DFT results

TiCu3O4 (Cm) was studied in MACE-MPA-0 (machine-learned potential), where its formation energy equals -1.50 eV/atom.
Within r2SCAN, BaSr2Lu4O9 (R3) is found to have a formation energy of -3.54 eV/atom.
YNbN2 (P6_3/mmc) was studied in PBEsol, where its formation energy equals -1.63 eV/atom.
Within LDA, Zr4Rh4InGa3 (Imm2) (remark: doubtful: it includes the strain energy of another functional's geometry) is found to have a formation energy of -0.68 eV/atom.
La2Ni2Au (Cmmm) was studied in BEEF-vdW (remark: doubtful: it includes the strain energy of another functional's geometry), where its formation energy equals -0.56 eV/atom.
K2MnF5 (P4/mmm) was studied in HSE06 (remark: not the ground state), where its formation energy equals -2.88 eV/atom.
Within HSE06, PtAgBi2 (P-3m1) (remark: doubtful: it includes the strain energy of another functional's geometry) is found to have a formation energy of -0.22 eV/atom.
Within r2SCAN, Rb2TiCl4Br2 (I4/mmm) is found to have a formation energy of -2.02 eV/atom.
SrLa2Mg3Pd6Hg3 (F222) was studied in mBEEF (remark: doubtful: it includes the strain energy of another functional's geometry), where its formation energy equals -0.70 eV/atom.
W3Sn (Pm-3n) was studied in r²SCAN-L, where its formation energy equals 0.40 eV/atom.
In5Ga2Sb7 (F222) was studied in r2SCAN, where its formation energy equals 0.01 eV/atom.
Within LDA, CoPtCu4Al (Pm) (remark: doubtful: it includes the strain energy of another functional's geometry) is found to have a formation energy of -0.05 eV/atom.
Within rVV10, HfTa2Te6 (C2/m) is found to have a formation energy of -0.40 eV/atom.
Within HSE06, Zn2MnNbO6 (P1) is found to have a formation energy of -2.01 eV/atom.
Within AM05, ordered ZnGeSb1.5P0.5 (C2) (remark: doubtful: it includes the strain energy of another functional's geometry) is found to have a formation energy of -0.01 eV/atom.
Within r²SCAN+D3(BJ), MgHgS2 (R-3m) (remark: doubtful: it includes the strain energy of another functional's geometry) is found to have a formation energy of -0.93 eV/atom.